A (110)-oriented surface of FeCo in No. 221 (7.9-Å-thick slab) was studied in PBEsol, where its avg. NN distance r_NN equals 2.377 Å, its vertical distance between the film's topmost and bottommost nuclei equals 5.992 Å and its smallest interatomic separation equals 2.329 Å.
Within PBE, a (0001)-oriented surface of yttria in No. 167 (12.7-Å-thick slab) is found to have an avg. NN distance r_NN of 2.190 Å, a vertical distance between the film's topmost and bottommost nuclei of 11.27 Å and a smallest interatomic separation of 2.067 Å.
A (11-20)-oriented surface of Y2Sc2Si3 in No. 187 (4.7-Å-thick slab) was studied in PBEsol, where its avg. NN distance r_NN equals 2.676 Å, its vertical distance between the film's topmost and bottommost nuclei equals 3.161 Å and its smallest interatomic separation equals 2.548 Å.
Within PBE, the (11-20) surface of ScAlO3 in R3c (7.7 Å film) is found to have an avg. NN distance r_NN of 1.895 Å, a vertical distance between the film's topmost and bottommost nuclei of 6.720 Å and a smallest interatomic separation of 1.814 Å.
A (11-20)-oriented surface of nickel trialuminide in No. 166 (4.2-Å-thick slab) was studied in PBEsol, where its avg. NN distance r_NN equals 2.502 Å, its vertical distance between the film's topmost and bottommost nuclei equals 2.902 Å and its smallest interatomic separation equals 2.369 Å.
A (110)-oriented surface of InLiO in No. 123 (8.6-Å-thick slab) was studied in PBE, where its avg. NN distance r_NN equals 2.115 Å, its vertical distance between the film's topmost and bottommost nuclei equals 7.029 Å and its smallest interatomic separation equals 1.974 Å.
A (001) slab of lithium iodide (t ≈ 15 Å, outermost Li atoms replaced with Cu) was studied in PBEsol, where its avg. NN distance r_NN equals 2.747 Å and its thickness between the outermost atoms equals 11.90 Å.
A (010)-oriented surface of AgGaSSe in No. 9 (8.2-Å-thick slab) was studied in PBEsol, where its avg. NN distance r_NN equals 2.372 Å, its vertical distance between the film's topmost and bottommost nuclei equals 7.277 Å and its smallest interatomic separation equals 2.296 Å.
The (001) surface of PdSn4 in Ccce (9.6 Å film) was studied in PBEsol, where its avg. NN distance r_NN equals 2.691 Å, its vertical distance between the film's topmost and bottommost nuclei equals 8.549 Å and its smallest interatomic separation equals 2.658 Å.
A (110)-oriented surface of BaHfZn2 in No. 123 (5.0-Å-thick slab) was studied in PBE, where its avg. NN distance r_NN equals 2.883 Å, its vertical distance between the film's topmost and bottommost nuclei equals 3.631 Å and its smallest interatomic separation equals 2.686 Å.
The (111) surface of L12 PtNi3 in Pm-3m (6.3 Å film) was studied in PBE, where its avg. NN distance r_NN equals 2.540 Å, its vertical distance between the film's topmost and bottommost nuclei equals 4.208 Å and its smallest interatomic separation equals 2.523 Å.
A (11-20)-oriented surface of 3R-silver indium oxide (6.6-Å-thick slab) was studied in PBEsol, where its avg. NN distance r_NN equals 2.057 Å, its vertical distance between the film's topmost and bottommost nuclei equals 5.010 Å and its smallest interatomic separation equals 2.026 Å.
A (001)-oriented surface of lautite (CuAsS) (8.2-Å-thick slab) was studied in PBE, where its avg. NN distance r_NN equals 2.223 Å, its vertical distance between the film's topmost and bottommost nuclei equals 7.029 Å and its smallest interatomic separation equals 2.147 Å.
Within PBEsol, a (100) film of SrAl4 (about 11 Å thick, with Ga for the outermost Al) is found to have an avg. NN distance r_NN of 2.774 Å, a thickness between the outermost atoms of 8.861 Å and a minimum distance d_min from a substitution site to any atom in the rest of the slab of 2.647 Å.
A (010)-oriented surface of silver copper sulfide in No. 63 (13.5-Å-thick slab) was studied in PBEsol, where its avg. NN distance r_NN equals 2.265 Å, its vertical distance between the film's topmost and bottommost nuclei equals 12.78 Å and its smallest interatomic separation equals 2.110 Å.
A (11-20)-oriented surface of Ga2AlAs3 in No. 156 (4.1-Å-thick slab) was studied in PBE, where its avg. NN distance r_NN equals 2.431 Å, its vertical distance between the film's topmost and bottommost nuclei equals 2.554 Å and its smallest interatomic separation equals 2.419 Å.
Within r2SCAN, a (110)-oriented surface of CsCl-type ScRh (9.0-Å-thick slab) is found to have an avg. NN distance r_NN of 2.712 Å, a vertical distance between the film's topmost and bottommost nuclei of 6.879 Å and a smallest interatomic separation of 2.643 Å.
A (100)-oriented surface of MoWSi4 in No. 65 (6.8-Å-thick slab) was studied in PBEsol, where its avg. NN distance r_NN equals 2.544 Å, its vertical distance between the film's topmost and bottommost nuclei equals 4.552 Å and its smallest interatomic separation equals 2.509 Å.
A (11-20)-oriented surface of SrTiNi2Sb2 in No. 160 (8.6-Å-thick slab) was studied in PBE, where its avg. NN distance r_NN equals 2.513 Å, its vertical distance between the film's topmost and bottommost nuclei equals 7.088 Å and its smallest interatomic separation equals 2.236 Å.
Within PBEsol, the (010) surface of Nb6AsP5 in Imm2 (15.0 Å film) is found to have an avg. NN distance r_NN of 2.484 Å, a vertical distance between the film's topmost and bottommost nuclei of 13.31 Å and a smallest interatomic separation of 2.365 Å.
Within PBEsol, a (100) film of ZrTiSi2 (about 10 Å thick (on the ordered crystal's own axes), with Ta for the outermost Zr) is found to have an avg. NN distance r_NN of 2.549 Å, a thickness between the outermost atoms of 8.596 Å and a minimum distance d_min from a substitution site to any atom in the rest of the slab of 2.530 Å.
The (10-10) surface of WN in P63mc (10.1 Å film) was studied in PBE, where its avg. NN distance r_NN equals 1.994 Å, its vertical distance between the film's topmost and bottommost nuclei equals 8.759 Å and its smallest interatomic separation equals 1.958 Å.
A (110)-oriented surface of CsCl-type rubidium chloride (11.0-Å-thick slab) was studied in PBEsol (remark: doubtful), where its avg. NN distance r_NN equals 3.328 Å.
A sheet of 2H-WSSe in P63mc (2 layers) was studied in PBE+D3(BJ), where its avg. NN distance r_NN equals 2.454 Å, its thickness between the outermost atoms equals 9.514 Å and its average interlayer spacing equals 6.250 Å.
Within PBE, a (110) slab of indium arsenide (t ≈ 9 Å, outermost As atoms replaced with P) is found to have an avg. NN distance r_NN of 2.599 Å, a thickness between the outermost atoms of 6.820 Å and a minimum distance d_min from a substitution site to any atom in the rest of the slab of 2.581 Å.
A (0001) slab of Mn3Ir (t ≈ 8 Å, outermost Mn atoms replaced with Al) was studied in PBE, where its avg. NN distance r_NN equals 2.484 Å, its thickness between the outermost atoms equals 6.498 Å and its minimum distance d_min from a substitution site to any atom in the rest of the slab equals 2.589 Å.
The (100) surface of Ti2GeSi3 in C2 (8.4 Å film) was studied in PBEsol, where its avg. NN distance r_NN equals 2.540 Å, its vertical distance between the film's topmost and bottommost nuclei equals 6.479 Å and its smallest interatomic separation equals 2.493 Å.
The (11-20) surface of CdZn2O3 in P3m1 (10.1 Å film) was studied in PBE, where its avg. NN distance r_NN equals 1.988 Å, its vertical distance between the film's topmost and bottommost nuclei equals 9.078 Å and its smallest interatomic separation equals 1.870 Å.
Within PBE, a (001) film of YSb (about 9 Å thick, with Sc for the outermost Y) is found to have an avg. NN distance r_NN of 2.980 Å, a thickness between the outermost atoms of 6.249 Å and a minimum distance d_min from a substitution site to any atom in the rest of the slab of 2.850 Å.
Within PBEsol, the (100) surface of perovskite BaZrS3 in Pnma (3.5 Å film) is found to have an avg. NN distance r_NN of 2.566 Å, a vertical distance between the film's topmost and bottommost nuclei of 2.191 Å and a smallest interatomic separation of 2.406 Å.
A (110)-oriented surface of cubic magnesium stannide (4.8-Å-thick slab) was studied in PBEsol, where its avg. NN distance r_NN equals 2.878 Å, its vertical distance between the film's topmost and bottommost nuclei equals 2.580 Å and its smallest interatomic separation equals 2.878 Å.
Within PBEsol, a (111)-oriented surface of copper in No. 225 (8.2-Å-thick slab) is found to have an avg. NN distance r_NN of 2.501 Å, a vertical distance between the film's topmost and bottommost nuclei of 6.107 Å and a smallest interatomic separation of 2.501 Å.